First-principles data

At the PBEsol level, trigonal HfZr₃Ti₃Mg (P3m1, #156) shows a density of states within about 0.4 eV of the Fermi level of 1.174 states/eV per atom.